Calculations on a Ga atom (bonded to 4 O; 3.69 Å from the defect) at an O vacancy (charge +2; the missing O was bonded to 1 In and 2 Ga; nearest metals In at 1.9 Å, Ga at 2.2 Å, Ga at 2.7 Å, Ga at 3.4 Å and Ga at 3.5 Å) in a-In–Ga–Zn–O with cation ratio In:Ga:Zn = 3:2:1 with r2SCAN (remark: such values missed their lab check; a learned potential made the glass; includes a lasting rearrangement of the glass) yield a quadrupole coupling C_Q of ⁷¹Ga of -25.4 MHz and a field-gradient asymmetry η of 0.54. Calculations on a Ga atom (bonded to 4 O; 2.95 Å from the defect) at interstitial H (charge -1; as a hydroxyl; nearest metals Zn at 2.5 Å, Ga at 2.5 Å, Zn at 2.5 Å, Ga at 2.6 Å and Ga at 3.0 Å) in amorphous gallium-zinc oxide (1:1 Ga:Zn) with LAK on r2SCAN geometries (remark: such values missed their lab check; a learned potential made the glass; metals trap two of the electrons; includes a lasting rearrangement of the glass) yield a quadrupole coupling C_Q of ⁷¹Ga of -16.7 MHz. Calculations on a Ga atom (neighbours O at 1.83, 1.84 and 1.86 Å; H at 1.54 Å; nearest metal In at 2.94 Å; 1.54 Å from the defect) at an O vacancy with one H 3.4 Å away (charge -1; as H on metal; the missing O was bonded to 2 In, 1 Ga and 1 Zn; the metals nearest to the vacant site are In at 1.9 Å, In at 1.9 Å, In at 2.5 Å, Zn at 2.5 Å and Ga at 3.3 Å) in a-In–Ga–Zn–O with cation ratio In:Ga:Zn = 3:1:1 with r2SCAN (remark: such values missed their lab check; a learned potential made the glass; metals trap two of the electrons, and in HSE06 such forms are almost never as stable as charge +1; the sign means little, as η is near 1) yield a quadrupole coupling C_Q of ⁷¹Ga of 18.7 MHz and a field-gradient asymmetry η of 0.90. Calculations on a Ga atom (bonded to 4 O; 2.83 Å from the defect) at interstitial H (charge -1; as H on metal; nearest metals Zn at 1.7 Å, In at 1.8 Å, Ga at 2.8 Å, Ga at 2.9 Å and Ga at 3.4 Å) in a-In–Ga–Zn–O with cation ratio In:Ga:Zn = 1:4:1 with r2SCAN (remark: such values missed their lab check; a learned potential made the glass; usually not the lowest form at this charge) yield a quadrupole coupling C_Q of ⁷¹Ga of -15.0 MHz and a field-gradient asymmetry η of 0.66. With HSE06 on r2SCAN geometries, we obtain for a Ga atom (bonded to 5 O; 3.90 Å from the defect) at interstitial H (charge -1; as H on metal; nearest metals Ga at 1.5 Å, Ga at 2.2 Å, Ga at 2.6 Å, Ga at 3.2 Å and Ga at 3.3 Å) in amorphous indium-gallium oxide (1:5 In:Ga) (remark: such values missed their lab check; a learned potential made the glass; usually not the lowest form at this charge) a quadrupole coupling C_Q of ⁷¹Ga of 15.8 MHz. Calculations on a Ga atom (bonded to 4 O; 3.75 Å from the defect) at an O vacancy holding two H (charge 0; as two H on metals; the missing O was bonded to 3 Ga; nearest metals Ga at 1.8 Å, Ga at 2.1 Å, Ga at 2.2 Å, Zn at 3.4 Å and Ga at 3.5 Å) in amorphous gallium-zinc oxide (2:1 Ga:Zn) with LAK on r2SCAN geometries (remark: such values missed their lab check; a learned potential made the glass) yield a quadrupole coupling C_Q of ⁷¹Ga of 24.7 MHz. Calculations on a Ga atom (bonded to 4 O; 3.07 Å from the defect) at an O vacancy holding one H (charge +1; as H on metal; the missing O was bonded to 3 Ga; nearest metals Ga at 2.0 Å, Ga at 2.0 Å, Ga at 2.2 Å, Ga at 3.1 Å and Ga at 3.3 Å) in amorphous-phase Ga2O3 with r2SCAN (remark: such values missed their lab check; a learned potential made the glass) yield a quadrupole coupling C_Q of ⁷¹Ga of -18.9 MHz and a field-gradient asymmetry η of 0.87. With HSE06 on r2SCAN geometries, we obtain for a Ga atom (bonded to 5 O; 3.47 Å from the defect) at an O vacancy (charge +2; the missing O was bonded to 2 In and 1 Ga; nearest metals Ga at 2.6 Å, In at 2.6 Å, In at 2.8 Å, In at 3.2 Å and In at 3.4 Å) in amorphous In-Ga oxide (In:Ga = 2:1) (remark: such values missed their lab check; a learned potential made the glass; includes a lasting rearrangement of the glass) a quadrupole coupling C_Q of ⁷¹Ga of -14.1 MHz. With LAK on r2SCAN geometries, we obtain for a Ga atom (bonded to 4 O at 1.82 to 1.93 Å) in a-In–Ga–Zn–O with cation ratio In:Ga:Zn = 1:3:6 (quenched structure 7, no defects) (remark: such values missed their lab check; a learned potential made the glass) a quadrupole coupling C_Q of ⁷¹Ga of 20.6 MHz. Calculations on a Ga atom (bonded to 4 O; 2.35 Å from the defect) at two interstitial H from a split H2 (charge 0; as one H on metal and a hydroxyl; the metals nearest to either H are Zn at 1.9 Å, In at 1.9 Å, Ga at 2.4 Å, In at 2.5 Å and Zn at 3.2 Å) in amorphous InGaZnO4 of low density (4.75 g/cm³) with r2SCAN (remark: such values missed their lab check; a learned potential made the glass) yield a quadrupole coupling C_Q of ⁷¹Ga of -18.5 MHz and a field-gradient asymmetry η of 0.16. Calculations on a Ga atom (bonded to 4 O; 2.76 Å from the defect) at an O vacancy (charge +2; the missing O was bonded to 1 In and 2 Ga; nearest metals Ga at 2.2 Å, In at 2.2 Å, Ga at 2.8 Å, Zn at 3.0 Å and In at 3.1 Å) in a-In–Ga–Zn–O with cation ratio In:Ga:Zn = 2:3:1 with r2SCAN (remark: such values missed their lab check; a learned potential made the glass) yield a quadrupole coupling C_Q of ⁷¹Ga of 27.0 MHz and a field-gradient asymmetry η of 0.48. With HSE06 on r2SCAN geometries, we obtain for a Ga atom (bonded to 5 O; 2.51 Å from the defect) at interstitial H (charge +1; as a hydroxyl; nearest metals Zn at 2.4 Å, Ga at 2.5 Å, In at 2.7 Å, Zn at 2.8 Å and Zn at 2.9 Å) in amorphous In-Ga-Zn oxide (In:Ga:Zn = 1:2:1) (remark: such values missed their lab check; a learned potential made the glass) a quadrupole coupling C_Q of ⁷¹Ga of -13.6 MHz. With LAK on r2SCAN geometries, we obtain for a Ga atom (bonded to 4 O; 2.54 Å from the defect) at interstitial H (charge -1; as H on metal; nearest metals Zn at 1.6 Å, Zn at 1.9 Å, Ga at 2.5 Å, Zn at 2.6 Å and Ga at 3.0 Å) in a-In–Ga–Zn–O with cation ratio In:Ga:Zn = 1:1:2 (remark: such values missed their lab check; a learned potential made the glass; usually not the lowest form at this charge) a quadrupole coupling C_Q of ⁷¹Ga of -22.4 MHz. With r2SCAN with semicore states, we obtain for a Ga atom (bonded to 4 O at 1.85 to 1.91 Å) in amorphous In-Ga oxide (In:Ga = 1:1) (defect-free, quenched sample 7) (remark: such values missed their lab check; a learned potential made the glass) a quadrupole coupling C_Q of ⁷¹Ga of 35.8 MHz. With LAK on r2SCAN geometries, we obtain for a Ga atom (bonded to 4 O; 2.72 Å from the defect) at interstitial H (charge -1; as H on metal; nearest metals In at 1.8 Å, Zn at 2.0 Å, Ga at 2.7 Å, In at 2.8 Å and Zn at 2.9 Å) in a-In–Ga–Zn–O with cation ratio In:Ga:Zn = 3:1:2 (remark: such values missed their lab check; a learned potential made the glass; usually not the lowest form at this charge; includes a lasting rearrangement of the glass) a quadrupole coupling C_Q of ⁷¹Ga of 17.5 MHz. Calculations on a Ga atom (bonded to 4 O at 1.83 to 1.87 Å) in amorphous gallium-zinc oxide (1:5 Ga:Zn) (quenched structure 5, no defects) with r2SCAN with semicore states (remark: such values missed their lab check; a learned potential made the glass) yield a quadrupole coupling C_Q of ⁷¹Ga of -10.6 MHz. With LAK on r2SCAN geometries, we obtain for a Ga atom (bonded to 5 O; 2.84 Å from the defect) at an O vacancy holding one H (charge +1; as H on metal; the missing O was bonded to 2 Ga and 1 Zn; nearest metals Ga at 1.8 Å, Zn at 1.9 Å, Ga at 2.8 Å, Ga at 3.2 Å and In at 3.5 Å) in a-In–Ga–Zn–O with cation ratio In:Ga:Zn = 10:1:1 (remark: such values missed their lab check; a learned potential made the glass) a quadrupole coupling C_Q of ⁷¹Ga of 23.7 MHz. With r2SCAN, we obtain for a Ga atom (bonded to 5 O; 2.65 Å from the defect) at an O vacancy holding one H (charge -1; as H on metal; the missing O was bonded to 3 In; nearest metals In at 2.1 Å, In at 2.6 Å, In at 2.6 Å, Ga at 2.6 Å and Ga at 3.1 Å) in amorphous In-Ga-Zn oxide (In:Ga:Zn = 2:1:3) (remark: such values missed their lab check; a learned potential made the glass; the structure isn't a minimum in HSE06; it may ionize in a larger cell; metals trap two of the electrons, and in HSE06 such forms are almost never as stable as charge +1) a quadrupole coupling C_Q of ⁷¹Ga of 18.4 MHz and a field-gradient asymmetry η of 0.37. Calculations on a Ga atom (bonded to 4 O; 2.56 Å from the defect) at an O vacancy holding one H (charge +1; as H on metal; the missing O was bonded to 1 In and 2 Ga; nearest metals Ga at 1.7 Å, In at 2.0 Å, Ga at 2.6 Å, Ga at 3.3 Å and In at 3.4 Å) in amorphous indium-gallium oxide (1:2 In:Ga) with HSE06 on r2SCAN geometries (remark: such values missed their lab check; a learned potential made the glass) yield a quadrupole coupling C_Q of ⁷¹Ga of 34.0 MHz. With r2SCAN with semicore states, we obtain for a Ga atom (bonded to 5 O at 1.88 to 2.01 Å) in amorphous gallium-zinc oxide (1:2 Ga:Zn) (quenched structure 3, no defects) (remark: such values missed their lab check; a learned potential made the glass) a quadrupole coupling C_Q of ⁷¹Ga of 5.5 MHz. With LAK on r2SCAN geometries, we obtain for a Ga atom (bonded to 4 O; 3.05 Å from the defect) at interstitial H (charge -1; as H on metal; nearest metals Ga at 1.6 Å, Zn at 2.0 Å, Ga at 3.1 Å, Zn at 3.1 Å and Zn at 3.2 Å) in amorphous Ga-Zn oxide (Ga:Zn = 5:1) (remark: such values missed their lab check; a learned potential made the glass; usually not the lowest form at this charge; includes a lasting rearrangement of the glass) a quadrupole coupling C_Q of ⁷¹Ga of -10.3 MHz. Calculations on a Ga atom (bonded to 5 O; 3.65 Å from the defect) at an O vacancy holding two H (charge 0; as two H on metals; the missing O was bonded to 2 In and 1 Zn; nearest metals Zn at 2.0 Å, In at 2.1 Å, Zn at 2.9 Å, In at 3.1 Å and Zn at 3.4 Å) in a-In–Ga–Zn–O with cation ratio In:Ga:Zn = 2:1:2 with LAK on r2SCAN geometries (remark: such values missed their lab check; a learned potential made the glass; includes a lasting rearrangement of the glass) yield a quadrupole coupling C_Q of ⁷¹Ga of -14.2 MHz. Calculations on a Ga atom (bonded to 5 O; 3.84 Å from the defect) at an O vacancy with one H 2.6 Å away (charge -1; as H on metal; the missing O was bonded to 1 In, 1 Ga and 2 Zn; the metals nearest to the vacant site are Ga at 1.6 Å, In at 1.7 Å, Zn at 2.2 Å, Zn at 2.3 Å and Zn at 3.6 Å) in amorphous In-Ga-Zn oxide (In:Ga:Zn = 2:1:1) with LAK on r2SCAN geometries (remark: such values missed their lab check; a learned potential made the glass; metals trap two of the electrons, and in HSE06 such forms are almost never as stable as charge +1; the sign means little, as η is near 1) yield a quadrupole coupling C_Q of ⁷¹Ga of 12.3 MHz.